DFT results

Formula  Symmetry  Case  measured  Method  Remark  Result
(110)-oriented L-Mg₂NF surface  -  8.9 Å film  -  HSEsol  -  calculated energy gap 1.92 eV
Na₂KBO₃  Pmmn, No. 59  sodium-site strontium, 1 in 8  -  HSE  doubtful: it includes the strain energy of another functional's geometry  substitutional energy 0.88 eV
MgPSe₃  R3̄, No. 148  atomically thin sheet, 2 layers  -  rVV10  -  E_vac − E_CBM 4.13 eV
ZrAg₂RbCsTe₄  P2, No. 3  neutral silver on the zirconium site, 36-atom cell  -  HLE17  -  net spin magnetisation per cell 3 Bohr magnetons; highest spin moment of any atom 0.356 Bohr magnetons
(101̄0)-oriented Ni₂CoMo₂Si₄ surface  P3̄m1, No. 164  9.8 Å film  -  DFT-LDA  -  density of states within about 0.2 eV of the Fermi energy 0.724 states/eV per atom
(100)-oriented Hg₂Mg₃Se₅ surface  I4̄m2, No. 119  8.5 Å film  -  r²SCAN  -  surface energy 0.38 J/m²
PtSr₂NSb  P4/mmm, No. 123  strontium-site yttrium, 1 in 12  -  r²SCAN  -  substitutional energy -0.07 eV
Zn₄Cu₃Ru  P4/mmm, No. 123  neutral copper on the ruthenium site, 32-atom cell  -  r²SCAN  -  mean radial displacement of the defect's first coordination shell (positive outward) -0.014 angstrom; maximum host-atom displacement 0.048 angstrom
(100)-oriented AgRaSF surface  P4/nmm, No. 129  4.3 Å film  -  HSE  -  surface energy 0.51 J/m²
Y₂C₃N₆  P1̄, No. 2  yttrium-site palladium, 1 in 6  -  PBEsol+SOC  doubtful  net spin magnetisation per cell 0.325 Bohr magnetons; highest spin moment of any atom 0.151 Bohr magnetons; largest orbital moment magnitude on any atom 0.026 Bohr magnetons
CrTi₃Te₈  R3̄m, No. 166  neutral vacancy on the tellurium sublattice (next to 1 Cr and 2 Ti), 24-atom cell  -  rVV10  -  mean radial displacement of the defect's first coordination shell (positive outward) 0.247 angstrom; maximum host-atom displacement 0.285 angstrom
Ga₂Ca₂O₅  Ima2, No. 46  gallium-site hafnium (4-fold site), 1 in 8  -  SevenNet-0 (machine-learned potential)  -  substitutional energy -2.64 eV
NbWMo14  P4/mmm  -  -  r²SCAN  -  unit-cell edge length a 6.318 angstrom; lattice constant c 6.319 angstrom
BeAg2SnTe4  I-42m  (100) surface, 9.1 Å film  -  GGA-PBEsol  -  VBM depth below vacuum 4.81 eV
Co₃Ru₄Mo  Cmm2, No. 35  neutral ruthenium on the cobalt site (site 2 of 2), 32-atom cell  -  r²SCAN  -  density of states within about 0.4 eV of the Fermi energy 0.946 states/eV per atom; electron spin polarization in an energy window around EF -7.86 %; net spin magnetisation per cell 13.96 Bohr magnetons; highest spin moment of any atom 1.519 Bohr magnetons
Bi₃Sb₃Se₂Te₇  Cm, No. 8  selenium-site phosphorus (next to 1 Bi and 2 Sb), 1 in 6  -  r²SCAN+D3(BJ)  -  calculated largest energy gap near the Fermi level 0.586 eV; calculated gap between the highest occupied and lowest unoccupied levels 0.000 eV
(001)-oriented osmium disilicide surface  Cmce, No. 64  10.3 Å film  bulk OsSi2 (orthorhombic, Cmce): band gap 1.4 eV  HSE  -  calculated energy gap 0.00 eV
Sn₄CdTe₅  I4/m, No. 87  -  -  optB86b-vdW  doubtful: it includes the strain energy of another functional's geometry  E_form -0.30 eV atom⁻¹
(101̄0)-oriented SnInPd₄Ca₂ surface  P3̄m1, No. 164  3.9 Å film  -  r²SCAN  -  surface energy 1.23 J/m²
GeSi₁₁C₂  Cm, No. 8  neutral vacancy on the carbon sublattice (site 1 of 2), 28-atom cell, from the pure elements  -  DFT-LDA  doubtful: it includes the strain energy of another functional's geometry  formation energy 0.64 eV
NbLa₂MgO₆  R3̄, No. 148  oxygen-site chlorine, 1 in 18  -  SevenNet-0 (machine-learned potential)  -  substitutional energy 3.34 eV
(100)-oriented Ni₂TbGe₂ surface  I4/mmm, No. 139  8.0 Å film  -  CHGNet 0.3.0 (machine-learned potential)  -  surface energy 0.89 J/m²
HfZrSbAs  P-6m2  neutral Hf vacancy, 32-atom cell  -  rVV10  -  density of states within about 0.4 eV of the Fermi energy 0.450 states/eV per atom
Sn₃ZrSSe₇  P1, No. 1  selenium-site chlorine (site 1 of 7), 1 in 14  -  rVV10  -  unit-cell edge length a 3.881 angstrom; cell length b 6.823 angstrom; lattice constant c 12.73 angstrom; mean dopant–neighbour distance over the 3 closest atoms 2.822 angstrom; volume change per atom 0.851 %